Compound	Theory	ΔE vs. initial structure [eV]
Si: silicon with 2 B added and 3 Si removed, in charge state −2, structure b5cf2c	PBEsol	-0.27